First-principles data

Within r²SCAN+rVV10 on rescaled r²SCAN geometries, O_{i} in Ti2CN in No. 141 (O takes a site of N and pushes that atom out, under 1 bar of O2, if no compound forms) (remark: not checked against measurements; the lowest interstitial has a host atom off its site, which may take a high barrier to reach; in the undisturbed crystal it would dissolve less, bind to vacancies much more strongly and perhaps move faster) is found to have a log10 of the solubility in O atoms per host atom (100 °C) of -13.5, a log10 of the solubility in O atoms per host atom (400 °C) of -9.4 and a log10 of the solubility in O atoms per host atom (800 °C) of -7.4.